DFT results

r²SCAN+D3(BJ) run on SrCaBi4O8 (Cm, No. 8) finished: max. Γ phonon freq. (computed cell) = 683.9 1/cm, excess enthalpy over a mechanical mixture of C2/m SrBi2O4 and C2/m CaBi2O4 = 3.052 meV/atom
r2SCAN run on Li2BaCaSb2 (P-3m1) finished: max. Γ phonon freq. (computed cell) = 376.8 1/cm
r2SCAN run on Sc3Ni6Zn2In (Immm, No. 71) finished: max. Γ phonon freq. (computed cell) = 278.7 1/cm, excess enthalpy over a mechanical mixture of Fm-3m ScNi2In and Fm-3m ScNi2Zn = 9.851 meV/atom
SevenNet-l3i5 (machine-learned potential) run on Zr2TiSn (P4/mmm, No. 123) finished: max. Γ phonon freq. (computed cell) = 168.4 1/cm
PET-OMat-S (machine-learned potential) run on GdRh2In (I4/mmm) finished: max. Γ phonon freq. (computed cell) = 162.9 1/cm
MACE-MPA-0 (machine-learned potential) run on Fe3GaZn2 (P6/mmm, No. 191), at the lattice parameters of Fe3GaSn2 finished: max. Γ phonon freq. (computed cell) = 214.6 1/cm
r2SCAN run on K2Rb2SeSO6 (P3m1, No. 156) finished: max. Γ phonon freq. (computed cell) = 959.8 1/cm
PET-MAD-S 1.6 (machine-learned potential) run on SrWO3 (Pm-3m) finished: max. Γ phonon freq. (computed cell) = 678.4 1/cm
PET-OMat-S+D3(BJ) (machine-learned potential) run on Cs3Rb5Te4 (Pm, No. 6) finished: max. Γ phonon freq. (computed cell) = 98.23 1/cm, excess enthalpy over a mechanical mixture of Pnma Cs2Te and Pnma Rb2Te = 11.70 meV/atom
PET-OMat-S (machine-learned potential) run on Ca2Ag3In (Cm, No. 8) finished: max. Γ phonon freq. (computed cell) = 188.9 1/cm
PBEsol run on NaLiSrSe2 (P3m1, No. 156) finished: max. Γ phonon freq. (computed cell) = 302.9 1/cm, excess enthalpy over a mechanical mixture of P-3m1 Li2SrSe2 and P-3m1 Na2SrSe2 = 29.87 meV/atom
MACE-MPA-0 (machine-learned potential) run on Co3Ir (P-6m2) finished: max. Γ phonon freq. (computed cell) = 241.0 1/cm
PET-OMat-S (machine-learned potential) run on L10 MnPd (P4/mmm, No. 123), biaxially strained by +1% in the (001) plane (remark: doubtful: it relaxed to a cell whose proportions differ from the given one's by over 8%) finished: max. Γ phonon freq. (computed cell) = 205.4 1/cm, energy difference ΔE with respect to the unstrained lattice = 0.199 meV/atom, average in-plane stress (tensile positive) = 0.216 GPa
HSE06+D3 run on Ir4SeS3F4 (R3m) finished: max. Γ phonon freq. (computed cell) = 460.2 1/cm, excess enthalpy over a mechanical mixture of R3m IrSF and R3m IrSeF = -0.044 meV/atom
r2SCAN run on InB3As2Sb2 (C2) finished: max. Γ phonon freq. (computed cell) = 585.8 1/cm
PBEsol run on PbHfO3 (C2/m, No. 12) finished: max. Γ phonon freq. (computed cell) = 629.3 1/cm